{"formula": "(110)-oriented Nb2MoNi surface", "sg": "P4/mmm", "case": "6.8 Å thick", "xc": "PBEsol", "electron work function [eV]": 4.6}
{"formula": "Cs2CuBrCl6", "sg": "I4/mmm", "xc": "HSE06", "theoretical maximum gap around the Fermi energy [eV]": 1.579, "theoretical E_LUMO − E_HOMO [eV]": 1.469}
{"formula": "BaAuGa", "sg": "P213", "xc": "HSE06", "DOS near EF (about ±0.4 eV) [states/eV per atom]": 0.301}
{"formula": "Ba2In2O5", "sg": "C2/c", "case": "neutral In vacancy, 36-atom cell, from the pure elements", "xc": "PET-OMat-S (machine-learned potential)", "defect formation energy [eV]": 6.1}
{"formula": "MoSi2-type Au2Al", "case": "gallium atom occupying an aluminum lattice site, 1 out of 16", "xc": "AM05", "remark": "doubtful: it includes the strain energy of another functional's geometry", "substitution energy E_sub [eV]": 0.7}
{"formula": "In5Sn", "sg": "R32", "case": "(10-10) surface, 9.9 Å film", "xc": "r2SCAN", "remark": "doubtful", "DOS near EF (about ±0.2 eV) [states/eV per atom]": 0.372}
{"formula": "cubic SrTiO3", "sg": "Pm-3m", "case": "H substituting for O, 1 in 24", "xc": "r2SCAN", "substitution energy E_sub [eV]": 4.4}
{"formula": "GaAl3Sb4", "sg": "P3m1", "case": "neutral vacancy on the antimony sublattice (site 1 of 4), 32-site supercell, all Δμ = 0 relative to the elemental phases", "xc": "r2SCAN", "defect formation energy [eV]": 3.7}